{"compound": "Ba2TiRuO6", "space_group": "I4/mmm", "system": "neutral O vacancy, 30-atom cell", "method": "BLYP", "average DOS within approximately ±0.4 eV of the Fermi level [states/eV per atom]": 0.344, "near-EF spin polarization [%]": -52.48, "total magnetic moment per cell [μB]": 5.999, "maximum local spin moment [μB]": 1.973}
{"compound": "In2NP", "space_group": "P3m1", "system": "Zr substituting for In (site 2 of 6), 1 in 18", "method": "r2SCAN+D3(BJ)", "remark": "doubtful: it includes the strain energy of another functional's geometry", "substitution energy [eV]": -1.70}